crystal, case, functional, remark, result
reaction Ru(cymene)(tmm)* + O* → Ru(cyclo[C(C(CH3)2)CHCHC(CH3)CHCH])(tmm)* + OH* on Ru(0001) precovered with 7.5 O per nm², "1.59 nm² cell, cymene: p-cymene, tmm: trimethylenemethane", rev-vdW-DF2, this method missed its lab check on clean surfaces' barriers, activation barrier with respect to the separately adsorbed reactants 1.28 eV
reaction NiCl2* + H* → NiCl* + HCl* on Si-terminated NiSi2(111) precovered with 7.8 H per nm², 1.15 nm² of surface per periodic cell, optB88-vdW//rev-vdW-DF2, "the same calculation in rev-vdW-DF2 missed its lab check on clean surfaces' barriers; the layer rearranges into a higher form than its reference, and a lower one may exist; it may split as it lands", activation barrier with respect to the separately adsorbed reactants 1.16 eV
surface step MoCl5* + SiI3* → MoCl4* + SiClI3* at Si-terminated MoSi2(10-11) in its hexagonal phase, -, rev-vdW-DF2, "this method missed its lab check; the surface itself rearranges; an adsorbate has partly split; the path may rise further; a much lower path may exist; only an estimate, as no saddle converged", activation barrier with respect to the separately adsorbed reactants 1.75 eV
reaction Ir(EtCp)(chd)* + O* → Ir(EtCp)* + cyclo[CH(O)CHCH2CH2CHCH]* on Ir(111) precovered with 5.0 O per nm², "1.61 nm² cell, chd: 1,3-cyclohexadiene", RPBE//rev-vdW-DF2, "an adsorbed state may be short-lived; the barrier may be too high, as the path starts above the reactants' lowest state; a lower path, on which other bonds change too, may exist; the barrier may be too low, as DFT didn't follow the whole path; the path may rise further; only an estimate, as no saddle converged", activation barrier with respect to the separately adsorbed reactants 3.12 eV
surface reaction N2H4(ads) + I(ads) → NH2NH(ads) + HI(ads) on Cu(111), -, rev-vdW-DF2, "this method missed its lab check; the path's real top is probably higher; a lower minimum lies just before the saddle; only an estimate, as no saddle converged", activation barrier with respect to the separately adsorbed reactants 1.74 eV
surface reaction CHCHCCHCHCHCC(ads) + O(ads) → CHCHCCCHCHCC(ads) + OH(ads) on Rh(100), -, RPBE//rev-vdW-DF2, -, activation barrier with respect to the separately adsorbed reactants 1.37 eV
reaction H2O* + O* → 2 OH* on Al/Rh-terminated RhAl(110) precovered with 8.9 O per nm², 1.01 nm² of surface per periodic cell, rev-vdW-DF2, "this method missed its lab check on clean surfaces' barriers; the surface itself rearranges; the layer rearranges into a higher form than its reference, and a lower one may exist; may include a further rebuilding of the surface", "activation barrier with respect to the separately adsorbed reactants 0.32 eV; reverse barrier height, Eb,rev, from products at infinite separation on the surface 0.87 eV; transition-state destabilisation relative to the clean surface, both energies referenced to the gas (positive = less stable) -0.34 eV"
NH3(a) + Br(a) → NH2(a) + HBr(a) on Mo5Si3(110) (Si-terminated), -, optB88-vdW//rev-vdW-DF2, the same calculation in rev-vdW-DF2 missed its lab check, activation barrier with respect to the separately adsorbed reactants 1.65 eV
reaction Zr(CH3CH(CH2)CH3)I3* + H* → ZrI3* + CH3CH(CH3)CH3* on Al-terminated D023-ZrAl3(110), -, r²SCAN+rVV10//rev-vdW-DF2, the same calculation in rev-vdW-DF2 missed its lab check, activation barrier with respect to the separately adsorbed reactants 0.73 eV
the reaction MoO2F2* + B* → MoO2F* + BF* on Mo(110) precovered with 23.2 B per nm², 1.12 nm² cell, r²SCAN+rVV10//rev-vdW-DF2, the same calculation in rev-vdW-DF2 missed its lab check on clean surfaces' barriers, "activation barrier with respect to the separately adsorbed reactants 1.19 eV; transition-state destabilisation relative to the clean surface, both energies referenced to the gas (positive = less stable) 2.32 eV"
reaction Ti(CH3)2Cp2* + H* → Ti(CH3)2(Cp)* + CpH* on Si-terminated C49-TiSi2(021) (axes a < c < b), -, optB88-vdW//rev-vdW-DF2, "the same calculation in rev-vdW-DF2 missed its lab check; the saddle is only one stage's, and another may be higher; the barrier may be far too high, as the path may not begin at the reactant's lowest pose; DFT didn't follow the whole path", activation barrier with respect to the separately adsorbed reactants 1.97 eV
cod* + O* -> cyclo[CH2CH2CHCHCH2CHCHCH]* + OH* on platinum (111), "cod: 1,5-cyclooctadiene", RPBE//rev-vdW-DF2, -, activation barrier with respect to the separately adsorbed reactants 1.06 eV